cubic AsB [F-43m], sodium on the boron site, relaxed off-site Na, interstitial–vacancy-like configuration, defect charge -2 / PBEsol (remark: from a small supercell, whose images affect the defect strongly; rough, as a distortion around the defect is nearly unstable) / stretching force constant between Na and B (the 3 nearest B among the neighbors of Na and of its starting site): 3.4 eV/Å² / stretching force constant between Na and As (the 3 nearest As among the neighbors of Na and of its starting site): 8.4 eV/Å² / stretching force constant between Na and As (the 4th to 6th nearest As among the neighbors of Na and of its starting site): 2.7 eV/Å² / stretching force constant between Na and As (the 7th nearest As among the neighbors of Na and of its starting site): 0.1 eV/Å²